When Cd on Ga's site next to O on P's site in zinc-blende GaP [F-43m] (charge 0, C3v symmetry) is calculated with DFT (r2SCAN), the average O–Ga bond length (3 bonds of the defect O, 64-site supercell, single k-point) is 2.071 Å and the net spin magnetic moment is 0 μB.